compound, symmetry, system, functional, remark, result, lab value
α-cristobalite SiO₂(101) slab bearing 4.9 single silanols (≡Si-OH) per square nanometer of surface, -, "band of the symmetric C-H stretch of CH3 bonded to Si (3 modes per cell) at the reacting site before the step O-SiMe3* + SiCl4 → O-SiCl3* + SiMe3Cl (earlier: SiMe3(NMe2) binds at O-H and loses NMe2 as HNMe2), 1.6 nm² per periodic cell", r2SCAN+rVV10, -, mean length of the bonds involved in the stretch 1.095 Å; Cartesian IFC between the bonded atoms in the bond direction 30.0 eV/Å², -
MgZnO₂ (Pmc21) with 6.25% of the Zn sites occupied by Ce (1.3×10²¹ cm⁻³), -, "chemically ordered alloy, periodic neutral impurities, r2SCAN lattice of the undoped host, spin-orbit coupling neglected", HSE06 on r2SCAN geometries, not checked against measurements, "rms electron–impurity matrix element times supercell volume at momentum transfer 0.74 Å⁻¹, 1.26 eV from the band edge 24 eV Å³", -
orthorhombic titanium silicide (TiSi₂), Fddd, "free-standing 0.43 nm diameter [001] nanowire, a < b < c setting, 9 atoms per wire unit cell, composition Ti₃Si₆", RPBE on rescaled r2SCAN geometries, partly reconstructed from the ideal cut, theoretical band gap 0.04 eV, "undoped TiSi2 (face-centred orthorhombic, Fddd): band gap = 0 eV (a metal, no gap)"
overlayer of HfO₂ on (001)-oriented InAs terminated by indium atoms, -, As atom (bonded to 1 Si at 2.42 Å and 3 In at 2.67 to 2.74 Å; bonded to the added Si; 1.9 Å into the InAs from the interface) at an In dangling bond (backed by two As and one O) with Si in place of the In (charge +1; spin moment 1 μB; 0.1 Å into the InAs from the interface) in a stack, r2SCAN ΔSCF on HSE06 geometries, atoms' shifts narrowly missed their lab check; one small model of the interface; the mean of any spin-split line, EB(As 3d) − ⟨EB⟩(As 3d inside defect-free InAs) 0.37 eV, -
amorphous gallium zinc oxide with an atomic Ga:Zn ratio of 2:1, -, "O atom (bonded to 3 Ga and 1 Zn; 3.75 Å from the defect) at interstitial H (charge -1; as a hydroxyl; nearest metals Ga at 2.4 Å, Zn at 2.5 Å, Zn at 2.6 Å, Zn at 2.6 Å and Ga at 2.7 Å)", r2SCAN meta-GGA, such values missed their lab check; a learned potential made the glass; metals trap two of the electrons; includes a lasting rearrangement of the glass, ¹⁷O quadrupolar coupling constant C_Q -2.49 MHz; quadrupole asymmetry parameter η 0.52, -
additional S atom in a-TiSi, -, "cell-averaged, highest barrier point of the easiest cell-spanning diffusion path", r2SCAN meta-GGA, a learned potential made the glass, shortest S–host distance 2.21 Å; nearest-neighbour count of S 5, -
P on the Mo site at the (114)[11̄0] symmetric tilt grain boundary in C11b MoSi₂, -, "substitutional at the most compressed Mo site, one solute per 0.81 nm²", r2SCAN meta-GGA, not checked against measurements, segregation energy relative to a substitutional site in bulk MoSi₂ (negative = favorable segregation) -0.81 eV, -
ZrN, Fm-3m, "under a constant hydrostatic pressure of 8 GPa, in tension along [111], other stresses relaxed, stress and strain counted from the hydrostatic state", r2SCAN meta-GGA, past the first instability in r2SCAN, transverse strain ε⊥ orthogonal to [11̄0] and the load under an applied tensile strain of 37.5% -5.1 %; transverse strain ε⊥ orthogonal to [11̄0] and the load under an applied tensile strain of 40% -5.2 %; transverse strain ε⊥ orthogonal to [11̄0] and the load under an applied tensile strain of 42.5% -5.5 %; transverse strain ε⊥ orthogonal to [11̄0] and the load under an applied tensile strain of 45% -5.7 %; transverse strain ε⊥ orthogonal to [11̄0] and the load under an applied tensile strain of 47.5% -6.2 %, -
perovskite SrTiO₃ with 2 Sr replaced by Ba and 2 Ti by Zr in a supercell of 8 formula units, -, "SQS (one configuration), zero-stress relaxation, space group Cc", r2SCAN+rVV10, not checked against measurements, relative contribution of O orbitals to the VB edge 0.98; CBM Ti fraction 0.88; CBM O fraction 0.09, -
polar Pca2_1 Hf₀.₅Zr₀.₅O₂(111) slab between the (0001) faces of two ruthenium electrodes shorted together, -, "6 cation planes thick, ordered alloy, hcp Ru strained to fit the film, abrupt single-domain model, polarization counted from cubic fluorite, with Mo in place of the metal of the electrode's first plane at its top interface, at the bottom electrode", RPBE on r2SCAN+rVV10 geometries, the same calculation in r2SCAN+rVV10 missed its lab check; includes any change in the interface's bonding, n-type SBH difference between polarization states (away from minus toward the electrode) -0.26 eV, -
hexagonal tantalum silicide (TaSi₂), P6₂22, "Bᵢ migration, highest saddle on the diffusion path lying in the (001) plane, nearest neighbours of B: 2 Si, 1 Ta, host Si displaced from lattice positions", r2SCAN meta-GGA, -, "lower vibrational energy ħω of B perpendicular to the migration path (host atoms fixed) 53 meV; ħω of B (stiffer of two modes perpendicular to the path, fixed host) 109 meV", -
interstitial H near the interface of amorphous Al2O3 on bixbyite In2O3(001), -, "0.9 Å into the bixbyite In2O3 from interface 1, bonded to 1 O at charge +1, bonded to 1 Al + 1 In at charge -1", HSE06 hybrid DFT, one site in one model, "net magnetic moment (spin only) in charge state 0 1 Bohr magnetons; net atomic charge on the H atom from IAO population analysis, charge state 0 0.02 e; highest Hirshfeld atomic spin density, on H, q = 0 0.35 Bohr magnetons", -